First-principles data

TlGeSbBr6 (P312), neutral Br vacancy, 27-atom cell
functional: PBEsol+SOC
total spin magnetic moment of the cell: 0.990 Bohr magnetons
largest atomic spin magnetic moment: 0.284 Bohr magnetons
maximum absolute local orbital moment: 0.024 Bohr magnetons

ZnTa2O6 (P42/mnm), Na substituting for Ta, 1 in 8
functional: DFT-LDA
remark: doubtful: the moment doesn't fit the electron count, so bands are partly filled on this k-mesh
total spin magnetic moment of the cell: 1.632 Bohr magnetons
largest atomic spin magnetic moment: 0.393 Bohr magnetons

M-O4TaY, Sc on the Ta site (Sc_Ta), 1 in 4
functional: PBEsol+U
total spin magnetic moment of the cell: 2 Bohr magnetons
largest atomic spin magnetic moment: 0.575 Bohr magnetons

AgAuO4Sr2 (C2/m), neutral Ag on the Sr site (Ag_Sr), 24-atom cell
functional: r²SCAN
remark: doubtful
total spin magnetic moment of the cell: 1 Bohr magnetons

Al8As3PSb4 (Pm), neutral Al vacancy (V_Al) (site 5 of 8), 32-atom cell
functional: GGA-PBEsol
remark: doubtful
total spin magnetic moment of the cell: 0.903 Bohr magnetons

Cr2O11Ta2 (R-3m), H on the O site (H_O) (site 3 of 3), 1 in 22
functional: r2SCAN+rVV10
total spin magnetic moment of the cell: 1 Bohr magnetons

In2GaTeSe2, neutral Ga vacancy (next to 1 In, 2 Se and 1 Te) in a sheet, 36-atom cell
functional: HSE
remark: doubtful
total spin magnetic moment of the cell: 1 Bohr magnetons

CuO6Ta2 (Imm2), Au on the Cu site (Au_Cu), 1 in 4
functional: N12
total spin magnetic moment of the cell: 2 Bohr magnetons
largest atomic spin magnetic moment: 0.503 Bohr magnetons

ferroelectric LiNbO3, Cr on the Nb site (Cr_Nb), 1 in 8
functional: GGA-PBEsol
total spin magnetic moment of the cell: 0.998 Bohr magnetons
largest atomic spin magnetic moment: 0.946 Bohr magnetons

AsLiMnO5 (P-1), neutral As on the Mn site (As_Mn) (site 1 of 2), 32-atom cell
functional: WC
total spin magnetic moment of the cell: 4 Bohr magnetons
largest atomic spin magnetic moment: 3.015 Bohr magnetons

K2ScTlI6 (R3), Se substituting for I (site 2 of 2), 1 in 24
functional: r2SCAN+D3(BJ)-ATM
total spin magnetic moment of the cell: 1 Bohr magnetons
largest atomic spin magnetic moment: 0.481 Bohr magnetons

GaO8V3 (P1), Se on the O site (Se_O) (site 6 of 8), 1 in 24
functional: HISS
total spin magnetic moment of the cell: 6 Bohr magnetons

Sc3CoZn2 (P4/mmm), neutral Sc vacancy (next to 4 Co, 6 Sc and 4 Zn), 24-atom cell
functional: r²SCAN
remark: doubtful
total spin magnetic moment of the cell: 1.485 Bohr magnetons

K2O3SW (P-1), Ta on the W site (Ta_W), 1 in 4
functional: r2SCAN+rVV10
total spin magnetic moment of the cell: 1 Bohr magnetons
largest atomic spin magnetic moment: 0.434 Bohr magnetons

AlBN2 (P-4m2), neutral B vacancy (V_B), 32-atom cell
functional: LMBJ
remark: doubtful: the cell, or its vacuum, may be too small for this result
total spin magnetic moment of the cell: 1 Bohr magnetons
largest atomic spin magnetic moment: 0.390 Bohr magnetons

ζ-O5V2, neutral H at an interstitial site (H_i), 42-atom cell
functional: r²SCAN
total spin magnetic moment of the cell: 1 Bohr magnetons
largest atomic spin magnetic moment: 0.621 Bohr magnetons

Al2CaO4 (P2_1/m), Pt on the Al site (Pt_Al) (site 2 of 2), 12.5% Pt
functional: GGA-PBEsol
total spin magnetic moment of the cell: 1 Bohr magnetons
largest atomic spin magnetic moment: 0.508 Bohr magnetons

O2Si (Ibam), Ga on the Si site (Ga_Si) (site 1 of 2), 1 in 18
functional: r2SCAN+rVV10
total spin magnetic moment of the cell: 1 Bohr magnetons
largest atomic spin magnetic moment: 0.152 Bohr magnetons

Ca2Sb2O7 (Fd-3m), neutral Sb vacancy, 44-atom cell
functional: PBEsol+SOC
total spin magnetic moment of the cell: 4.997 Bohr magnetons
largest atomic spin magnetic moment: 0.418 Bohr magnetons
maximum absolute local orbital moment: 0.006 Bohr magnetons

FeLiMgO3 (C2), neutral Li vacancy (V_Li), 36-atom cell
functional: GGA-PBEsol
total spin magnetic moment of the cell: 1 Bohr magnetons
largest atomic spin magnetic moment: 3.725 Bohr magnetons

Sn3Si5 (Pm, No. 6), substitutional Er on the Sn site (site 1 of 3), 1 of 12 replaced
functional: HSE
remark: doubtful
total spin magnetic moment of the cell: 2.75 Bohr magnetons
largest atomic spin magnetic moment: 2.937 Bohr magnetons

Ga7AlP2As6 (R3m), Ge substituting for Ga (site 6 of 7), 1 in 21
functional: r²SCAN
remark: doubtful
total spin magnetic moment of the cell: 0.432 Bohr magnetons
largest atomic spin magnetic moment: 0.064 Bohr magnetons

KCr3O8 (P-1), neutral O vacancy (site 1 of 3), 36-atom cell
functional: r2SCAN+rVV10
total spin magnetic moment of the cell: 11 Bohr magnetons
largest atomic spin magnetic moment: 2.371 Bohr magnetons

Co3GaSc4 (P4/mmm), neutral Co vacancy (V_Co) (site 1 of 2), 32-atom cell
functional: GGA-PBEsol
remark: doubtful
total spin magnetic moment of the cell: 2.908 Bohr magnetons
largest atomic spin magnetic moment: 0.570 Bohr magnetons